Calculated properties

the reaction SiH3N(CH3)2* → SiH2N(CH3)2* + H* on Si-terminated IrSi(011) (axes b < a < c) precovered with 5.1 F per nm², 1.57 nm² cell
functional: RPBE//rev-vdW-DF2
remark: only an estimate, as no saddle converged; the clean surface's value is doubtful
TS energy shift, covered minus clean surface, gas-referenced: 0.31 eV

reaction Al(CH3)3* → Al(CH3)2* + CH3* on Al-terminated RuAl(100) precovered with 2.5 Me-amd per nm², 1.61 nm² cell, Me-amd: N,N'-dimethylacetamidinate
functional: optB88-vdW//rev-vdW-DF2
remark: the same calculation in rev-vdW-DF2 missed its lab check on clean surfaces' barriers; the layer rearranges into a higher form than its reference, and a lower one may exist; the clean surface's cell may differ in width
TS energy shift, covered minus clean surface, gas-referenced: 0.39 eV

*CH3CH(CH3)OH → *CH3CH(CH3)O + *H on Mo(110) predosed with chlorine to 8.0 atoms nm⁻², 1.12 nm² cell
functional: optB88-vdW//rev-vdW-DF2
remark: the same calculation in rev-vdW-DF2 missed its lab check on clean surfaces' barriers
TS energy shift, covered minus clean surface, gas-referenced: 0.96 eV

*Si3H8 + *Br → *SiH3SiH2SiH2 + *HBr on tetragonal WSi2(112), Si-terminated, with 6.4 Br/nm² preadsorbed, 1.24 nm² cell
functional: optB88-vdW//rev-vdW-DF2
remark: the same calculation in rev-vdW-DF2 missed its lab check on clean surfaces' barriers; the layer has a lower arrangement that the search missed; the barrier may be too high, as the path starts above the reactants' lowest state; the surface itself rearranges; the layer rearranges into a higher form than its reference, and a lower one may exist
TS energy shift, covered minus clean surface, gas-referenced: 1.58 eV

Ni(CH2CHCH2)2* → Ni(CH2CHCH2)(CH2CHCH)* + H* on NiSi2(111), Si-terminated, 5.2 CH2CHCH2 nm⁻² precoverage, 1.15 nm² cell
functional: optB88-vdW//rev-vdW-DF2
remark: the same calculation in rev-vdW-DF2 missed its lab check on clean surfaces' barriers; the layer has a lower arrangement that the search missed; the layer rearranges into a higher form than its reference, and a lower one may exist; the search may have missed a lower arrangement of the layer; it binds differently on the clean surface
TS energy shift, covered minus clean surface, gas-referenced: 2.69 eV

splitting of adsorbed O2 into 2 adsorbed oxygen atoms on the iridium (111) surface carrying 1.9 cyclopentadienyl groups per square nanometer, 1.61 nm² cell
functional: optB88-vdW//rev-vdW-DF2
remark: the same calculation in rev-vdW-DF2 missed its lab check on clean surfaces' barriers; the layer has a lower arrangement that the search missed; the clean surface's cell may differ in width
TS energy shift, covered minus clean surface, gas-referenced: -0.19 eV

surface step Al(CH3)2Cl(ads) → Al(CH3)Cl(ads) + CH3(ads) on Al/Ni-terminated NiAl(110) with a preadsorbed CO coverage of 8.5 nm⁻², 0.94 nm² cell
functional: optB88-vdW//rev-vdW-DF2
remark: the same calculation in rev-vdW-DF2 missed its lab check on clean surfaces' barriers; the barrier may be too high, as the path starts above the reactants' lowest state; it binds differently on the clean surface
TS energy shift, covered minus clean surface, gas-referenced: 0.88 eV

reaction Rh(acac)(cod)* + O* → Rh(cyclo[CCH2CH2CHCHCH2CH2CH])(acac)* + OH* on Rh(211) precovered with 7.9 O per nm², 1.78 nm² cell, acac: acetylacetonate, cod: 1,5-cyclooctadiene
functional: r²SCAN+rVV10//rev-vdW-DF2
remark: the same calculation in rev-vdW-DF2 missed its lab check on clean surfaces' barriers; the barrier may be too high, as the path starts above the reactants' lowest state; the layer rearranges into a higher form than its reference, and a lower one may exist; the clean surface was searched harder than the layer; the slab's lower magnetic state isn't used; it binds differently on the clean surface; the clean surface's cell may differ in width
TS energy shift, covered minus clean surface, gas-referenced: 3.72 eV

elementary step HCOOH* → CHOH* + O* on Ru(10-15) precovered with 1.8 cyclopentadienyl groups per nm², 1.69 nm² cell
functional: rev-vdW-DF2
remark: this method missed its lab check on clean surfaces' barriers; the clean surface was searched harder than the layer; the clean surface's cell may differ in width
TS energy shift, covered minus clean surface, gas-referenced: 0.12 eV

MoO2Br2* → MoO2Br* + Br* elementary reaction on Si-terminated Mo3Si ((110) facet) with an Br precoverage of 7.4 per nm², 1.35 nm² cell
functional: RPBE//rev-vdW-DF2
remark: only an estimate, as no saddle converged; it binds differently on the clean surface
TS energy shift, covered minus clean surface, gas-referenced: 4.93 eV

the reaction Co(acac)3* → Co(CH3C(O)CHC(CH2)O)(acac)2* + H* on Si-terminated CoSi2(111) precovered with 4.0 I per nm², 1.49 nm² cell, acac: acetylacetonate
functional: rev-vdW-DF2
remark: this method missed its lab check on clean surfaces' barriers; it binds differently on the clean surface
TS energy shift, covered minus clean surface, gas-referenced: 0.59 eV

reaction ScCp2Cl* → ScCp2* + Cl* on Al/Sc-terminated Al3Sc(111) precovered with 2.5 (Cp) per nm², 2.03 nm² cell
functional: r²SCAN+rVV10//rev-vdW-DF2
remark: the same calculation in rev-vdW-DF2 missed its lab check on clean surfaces' barriers; the surface itself rearranges
TS energy shift, covered minus clean surface, gas-referenced: 1.00 eV

reaction NiCp(NO)* → Ni(NO)* + (Cp)* on Ni-terminated δ-Ni2Si(100) (axes b < a < c) precovered with 22.9 Ni per nm², 1.05 nm² cell
functional: optB88-vdW//rev-vdW-DF2
remark: the same calculation in rev-vdW-DF2 missed its lab check on clean surfaces' barriers; the saddle has no imaginary mode on a rigid slab; the clean surface was searched harder than the layer
TS energy shift, covered minus clean surface, gas-referenced: -1.77 eV

surface step AlH(CH3)2(ads) → AlH(CH3)(ads) + CH3(ads) on Al/Rh-terminated RhAl(110) with a preadsorbed CH2CHCH2 coverage of 3.0 nm⁻², 1.01 nm² cell
functional: RPBE//rev-vdW-DF2
remark: the saddle has no imaginary mode on a rigid slab; the clean surface's value is doubtful
TS energy shift, covered minus clean surface, gas-referenced: 1.21 eV

reaction HCl* → Cl* + H* on Ru/Si-terminated CsCl-type RuSi(110) precovered with 6.2 P per nm², 0.97 nm² cell
functional: rev-vdW-DF2
remark: this method missed its lab check on clean surfaces' barriers; it binds differently on the clean surface
TS energy shift, covered minus clean surface, gas-referenced: 0.19 eV

the reaction Cu(P(CH3)3)(Cp)* + H* → Cu(P(CH3)3)* + CpH* on Al-terminated θ-CuAl2(001) precovered with 16.4 H per nm², 1.83 nm² cell
functional: r²SCAN+rVV10//rev-vdW-DF2
remark: the same calculation in rev-vdW-DF2 missed its lab check on clean surfaces' barriers; the barrier may be too high, as the path starts above the reactants' lowest state; the surface itself rearranges; the layer rearranges into a higher form than its reference, and a lower one may exist; may include a further rebuilding of the surface; DFT didn't follow the whole path; the clean surface's cell may differ in width; the clean surface's value is doubtful; it binds differently on the clean surface
TS energy shift, covered minus clean surface, gas-referenced: 1.37 eV

the reaction SiH2Cl2* → SiH2Cl* + Cl* on Si-terminated C54-TiSi2(111) precovered with 15.4 F per nm², 1.36 nm² cell
functional: rev-vdW-DF2
remark: this method missed its lab check on clean surfaces' barriers; the layer has a lower arrangement that the search missed; the surface itself rearranges; counts from the reactant's rearranged layer; may include a further rebuilding of the surface; it binds differently on the clean surface; the clean surface's value is doubtful
TS energy shift, covered minus clean surface, gas-referenced: 1.57 eV

reaction Co(acac)3* → Co(CH3C(O)CHC(CH2)O)(acac)2* + H* on Co/Si-terminated CoSi(100) precovered with 10.2 H per nm², 1.56 nm² cell, acac: acetylacetonate
functional: RPBE//rev-vdW-DF2
remark: it binds differently on the clean surface
TS energy shift, covered minus clean surface, gas-referenced: 2.08 eV

the reaction Si2Cl6* → 2 SiCl3* on Si-terminated NbSi2(10-12) precovered with 13.7 Si per nm², 1.53 nm² cell
functional: rev-vdW-DF2
remark: this method missed its lab check on clean surfaces' barriers; the layer has a lower arrangement that the search missed; the clean surface's value is doubtful; DFT didn't follow the whole path; it binds differently on the clean surface
TS energy shift, covered minus clean surface, gas-referenced: 0.25 eV

Ta(CH3)3Cl2* → Ta(CH3)3Cl* + Cl* elementary reaction on Al-terminated Al3Ta ((110) facet) with an Cl precoverage of 7.2 per nm², 1.4 nm² cell
functional: RPBE//rev-vdW-DF2
remark: the layer has a lower arrangement that the search missed; the barrier may be far too high, as the path may not begin at the reactant's lowest pose; the surface itself rearranges; counts from the reactant's rearranged layer; may include a further rebuilding of the surface; only an estimate, as no saddle converged; it binds differently on the clean surface
TS energy shift, covered minus clean surface, gas-referenced: 0.87 eV

reaction SiH3N(CH3)2* → N(CH3)2* + SiH3* on Si-terminated tetragonal MoSi2(112) precovered with 2.4 (CH3)3CN per nm², 1.65 nm² cell
functional: RPBE//rev-vdW-DF2
remark: DFT didn't follow the whole path; it binds differently on the clean surface; the clean surface's cell may differ in width
TS energy shift, covered minus clean surface, gas-referenced: 2.28 eV